First-principles data

compound  space group  case  functional  remark  result
ordered Sc0.125Al0.875N  Cm, #8  Ba atom occupying an Al lattice site, alloy with ordered site occupancy, 2a crystallographic site with 4 adjacent nitrogen atoms, 1.91 Å away on average, μ_i set to the energy per atom of each pure element  r²SCAN with HSE06 band edges  not converged with the cell's size; not checked against measurements  formation energy with Fermi level in mid gap 5.62 eV; most stable charge with Fermi level in mid gap -1 e
1T-HfS2  -  Ni atom occupying a Hf lattice site, Δμ_i = 0 for all elements, relative to the elemental phases  r²SCAN+rVV10 with HSE06 band edges  not checked against measurements  formation energy with Fermi level in mid gap 5.54 eV; most stable charge with Fermi level in mid gap -1 e
rhombohedral TiBaO3  R3m, #160  Zn atom occupying a Ti lattice site, Δμ_i = 0 for all elements, relative to the elemental phases  rev-vdW-DF2 with HSE06 band edges  not checked against measurements  formation energy with Fermi level in mid gap 6.38 eV; most stable charge with Fermi level in mid gap -2 e
InAl3As4  P-43m  Ga on Al's site, an ordered alloy, with the pure elements as reservoirs  rev-vdW-DF2 with HSE06 band edges  not checked against measurements  formation energy with Fermi level in mid gap 0.40 eV; most stable charge with Fermi level in mid gap 0.00 e
rhombohedral YOF  R-3m, #166  Pd at an interstitial site, Δμ_i = 0 for all elements, relative to the elemental phases  r²SCAN with HSE06 band edges  a lower state may be missing; not checked against measurements  formation energy with Fermi level in mid gap 4.56 eV; most stable charge with Fermi level in mid gap 0.00 e
cubic Sc2O3  -  Ta atom occupying a Sc lattice site, substituting at Wyckoff site 24d with 6 O around it at a mean 2.12 Å, best-case growth environment for doping, Ta and Sc chemical potentials 0 and -2.91 eV versus their elemental reservoirs  r²SCAN with HSE06 band edges  not checked against measurements  formation energy with Fermi level in mid gap -1.86 eV
ordered AlSb0.5As0.5  P-4m2, #115  Zr atom occupying an Al lattice site, chemically ordered alloy, elemental reservoirs (Δμ_i = 0 for all species)  hybrid DFT (HSE06)  a hybrid suits this metal reservoir poorly; not checked against measurements  formation energy with Fermi level in mid gap 0.83 eV; most stable charge with Fermi level in mid gap 1 e; formation energy with Fermi level at valence band top (charge +1) 0.16 eV; formation energy with Fermi level at valence band top (charge 0) 1.09 eV
zinc-blende GaP  F-43m, #216  Bi atom occupying a Ga lattice site, Δμ_i = 0 for all elements, relative to the elemental phases  hybrid DFT (HSE06)  not checked against measurements  formation energy with Fermi level in mid gap 3.31 eV; most stable charge with Fermi level in mid gap 0.00 e; formation energy with Fermi level at valence band top (charge +2) 1.76 eV; formation energy with Fermi level at valence band top (charge +1) 2.27 eV; formation energy with Fermi level at valence band top (charge 0) 3.31 eV
ordered Ga0.75Al0.25P  P-43m, #215  N at an interstitial site, chemically ordered alloy, elemental reservoirs (Δμ_i = 0 for all species)  r²SCAN with HSE06 band edges  a lower state may be missing; not checked against measurements  formation energy with Fermi level in mid gap 2.07 eV; most stable charge with Fermi level in mid gap 0.00 e
corundum-type Ga2O3  -  Er atom occupying a Ga lattice site, Δμ_i = 0 for all elements, relative to the elemental phases  r²SCAN with HSE06 band edges  the guest's 4f shell is frozen; not checked against measurements  formation energy with Fermi level in mid gap -3.10 eV; most stable charge with Fermi level in mid gap 0.00 e
zinc-blende BAs  -  Mn at an interstitial site, Δμ_i = 0 for all elements, relative to the elemental phases  r²SCAN with HSE06 band edges  a lower state may be missing; not checked against measurements  formation energy with Fermi level in mid gap 3.57 eV; most stable charge with Fermi level in mid gap 0.00 e
Al7BN8  Cm, #8  Ca atom occupying an Al lattice site, ordered alloy, Wyckoff position 4b coordinated by 4 N atoms at 1.90 Å on average, using elemental reservoirs  rev-vdW-DF2 with HSE06 band edges  a lower state may be missing; not converged with the cell's size; not checked against measurements  formation energy with Fermi level in mid gap 2.82 eV; most stable charge with Fermi level in mid gap -1 e
ordered Ga0.875Al0.125As  F-43m, #216  Br atom occupying an As lattice site, site 16e of an ordered alloy, 4 Ga neighbours, ⟨d⟩ = 2.46 Å, all Δμ = 0 (elemental references)  r²SCAN with HSE06 band edges  not checked against measurements  formation energy with Fermi level in mid gap 1.23 eV; most stable charge with Fermi level in mid gap 2 e
alpha-NbO2  -  Li at an interstitial site, Δμ_i = 0 for all elements, relative to the elemental phases  hybrid DFT (HSE06)  a lower state may be missing; not checked against measurements  formation energy with Fermi level in mid gap -1.07 eV; most stable charge with Fermi level in mid gap 1 e; formation energy with Fermi level at valence band top (charge +1) -1.82 eV; formation energy with Fermi level at valence band top (charge 0) -0.49 eV
ordered In0.75Al0.25As  P-43m, #215  Pd atom occupying an Al lattice site, chemically ordered alloy, elemental reservoirs (Δμ_i = 0 for all species)  rev-vdW-DF2 with HSE06 band edges  not checked against measurements  formation energy with Fermi level in mid gap 2.23 eV; most stable charge with Fermi level in mid gap 0.00 e
ferroelectric NbLiO3  R3c, #161  Ag atom occupying a Nb lattice site, Δμ_i = 0 for all elements, relative to the elemental phases  hybrid DFT (HSE06)  a hybrid suits this metal reservoir poorly; not checked against measurements  formation energy with Fermi level in mid gap 11.86 eV; most stable charge with Fermi level in mid gap -3 e; formation energy with Fermi level at valence band top (charge +5) 7.93 eV; formation energy with Fermi level at valence band top (charge +4) 8.43 eV; formation energy with Fermi level at valence band top (charge +3) 9.42 eV; formation energy with Fermi level at valence band top (charge 0) 13.93 eV
orthorhombic Sb2Se3  Pnma  S on Se's site, on the 4c site with 3 Sb neighbours at a mean 2.76 Å, with the pure elements as reservoirs  hybrid DFT (HSE06)  not checked against measurements  formation energy with Fermi level in mid gap 0.02 eV; most stable charge with Fermi level in mid gap 0.00 e; formation energy with Fermi level at valence band top (charge +2) -0.16 eV; formation energy with Fermi level at valence band top (charge 0) 0.02 eV
InAl3P4  P-43m  B on P's site, an ordered alloy, with the pure elements as reservoirs  rev-vdW-DF2 with HSE06 band edges  not checked against measurements  formation energy with Fermi level in mid gap 3.29 eV; most stable charge with Fermi level in mid gap -2 e
tetragonal MgF2  -  Nb atom occupying a Mg lattice site, Δμ_i = 0 for all elements, relative to the elemental phases  rev-vdW-DF2 with HSE06 band edges  not checked against measurements  formation energy with Fermi level in mid gap 4.07 eV; most stable charge with Fermi level in mid gap 1 e
B-Nb2O5  C2/c  B on O's site, on the 8f site with 2 Nb neighbours at a mean 1.94 Å, with the pure elements as reservoirs  hybrid DFT (HSE06)  a lower state may be missing; an unsure finite-size correction; not checked against measurements  formation energy with Fermi level in mid gap -2.86 eV; most stable charge with Fermi level in mid gap 5 e; formation energy with Fermi level at valence band top (charge +5) -13.07 eV
ordered Mg0.5Zn0.5O  Pmc2_1, #26  Y atom occupying a Zn lattice site, chemically ordered alloy, elemental reservoirs (Δμ_i = 0 for all species)  hybrid DFT (HSE06)  a hybrid suits this metal reservoir poorly; not checked against measurements  formation energy with Fermi level in mid gap -4.60 eV; most stable charge with Fermi level in mid gap 1 e; formation energy with Fermi level at valence band top (charge +1) -6.53 eV
ordered GeSe0.25S0.75  P-1, #2  Mo at an interstitial site, chemically ordered alloy, elemental reservoirs (Δμ_i = 0 for all species)  hybrid DFT (HSE06)  a lower state may be missing; a hybrid suits this metal reservoir poorly; not checked against measurements  formation energy with Fermi level in mid gap 2.21 eV; most stable charge with Fermi level in mid gap 2 e; formation energy with Fermi level at valence band top (charge +4) 0.14 eV; formation energy with Fermi level at valence band top (charge +3) 0.26 eV; formation energy with Fermi level at valence band top (charge +2) 0.57 eV; formation energy with Fermi level at valence band top (charge 0) 2.31 eV
zinc-blende ZnS  F-43m, #216  Cu at an interstitial site, Δμ_i = 0 for all elements, relative to the elemental phases  hybrid DFT (HSE06)  a lower state may be missing; not checked against measurements  formation energy with Fermi level in mid gap 1.30 eV; most stable charge with Fermi level in mid gap 1 e; formation energy with Fermi level at valence band top (charge +1) -0.39 eV
ordered AlSb0.75As0.25  P-43m, #215  Te atom occupying a Sb lattice site, chemically ordered alloy, elemental reservoirs (Δμ_i = 0 for all species)  r²SCAN+rVV10 with HSE06 band edges  not checked against measurements  formation energy with Fermi level in mid gap -0.28 eV; most stable charge with Fermi level in mid gap 1 e